Calculated properties

1. bare Mo(110) surface, reaction Hacac → acac* + H* (by O-H scission; Hacac = acetylacetone (enol)), A = 1.12 nm² per cell: r2SCAN+rVV10 Bader charge on the reacting Mo atom in the transition state 0.28 e, Bader charge on the reacting O atom in the transition state -1.11 e, Bader charge on the reacting H atom in the transition state 0.11 e
2. silanol-terminated SiO2(101) in the α-cristobalite structure, α_OH = 4.9 OH/nm² (single silanols only), reaction O-Mo(NMe2)3* + H2O → O-Mo(NMe2)2(OH)* + HNMe2 (co-reactant's ligand exchange; following O-H* + Mo(NMe2)4 → O-Mo(NMe2)3* + HNMe2; the grafted Mo is bonded to one O of the surface), A = 1.63 nm² per surface cell: r2SCAN+rVV10 Bader charge on the reacting Mo atom in the transition state 1.96 e, Bader charge on the reacting N atom in the transition state -1.14 e
3. bare W(110) surface, reaction Mo(CO)6 → Mo(CO)5* + CO* at a full inhibitor layer of bis(dimethylamino)dimethylsilane (bound by SiMe2(NMe2)2 → SiC4H12N* + C2H6N*; 1.3 per nm²), less one molecule per cell,, A = 1.48 nm² per cell: r2SCAN+rVV10 (remark: an unconfirmed saddle) Bader charge on the reacting Mo atom in the transition state 1.30 e, Bader charge on the reacting C atom in the transition state 0.01 e